First-principles data

With hybrid DFT (HSE06), we obtain for Ir2Nb3Zr3 in Pmm2 an E_f of -0.50 eV atom⁻¹.
Calculations on Be3Cd2Se5 in I-4m2 with MS0 yield a calculated E_gap of 2.32 eV.
Calculations on V2Nb5 in I4/mmm with DFT (r2SCAN) (remark: doubtful: the average over energy may be far from the value at the Fermi level itself, and can even change the other way) yield a density of states N(E) averaged over approximately EF ± 0.2 eV of 1.466 states/eV per atom.
Calculations on Ba3OS2 in P-3m1 (ordering with P3m1 symmetry, 33% of pairs unlike) with r2SCAN0 (remark: doubtful: it includes the strain energy of another functional's geometry) yield an E_rel (reference: P-3m1 ordering, 33% unlike pairs) of 0.001 meV per atom.